theta-Al2O3, silicon substitutional on aluminum, charge 0, spin 1/2, on the Al site with 4 O at a mean 1.77 Å, about C1 symmetry, nucleus: Si with 4 O at 1.69 to 1.75 Å, part of the defect and with the most spin | HSE06 (remark: this charge is never the stable one; the isotropic part lacks core polarization) | isotropic hyperfine interaction with the ²⁹Si nucleus -632 MHz | anisotropic ²⁹Si hyperfine constant b (A∥ = a + 2b) -35.5 MHz
amorphous In-Zn-O with In:Zn = 1:1, Zn atom (bonded to 4 O at 1.98 to 2.03 Å), defect-free, quenched sample 5 | r²SCAN with semicore states (remark: such values missed their lab check; a learned potential made the glass) | C_Q (e²qQ/h) of ⁶⁷Zn 20.0 MHz
zinc-blende AlAs (space group F-43m), C on As's site next to Si on Al's site, in its lowest form at each charge | HSE06 (remark: not checked against measurements) | hydrostatic strain-induced shift in formation energy for charge state q = 0 at ΔV/V = -1.5% -257 meV | hydrostatic strain-induced shift in formation energy for charge state q = 0 at ΔV/V = +1.5% 248 meV | formation energy relative to the unstrained crystal at -2% biaxial strain in the (001) plane, most stable orientation, defect charge 0 -359 meV | formation energy relative to the unstrained crystal at +2% biaxial strain in the (001) plane, most stable orientation, defect charge 0 348 meV | formation energy at -1% strain under [110] uniaxial stress relative to the unstrained crystal, charge state 0, energetically most favourable orientation -92 meV | formation energy at +1% strain under [110] uniaxial stress relative to the unstrained crystal, charge state 0, energetically most favourable orientation 81 meV
amorphous In-Ga-O with In:Ga = 2:1, O atom (bonded to 2 In and 1 Ga at 1.88 to 2.12 Å), defect-free, quenched sample 4 | r²SCAN with semicore states (remark: such values missed their lab check; a learned potential made the glass) | ¹⁷O quadrupolar coupling constant C_Q 3.60 MHz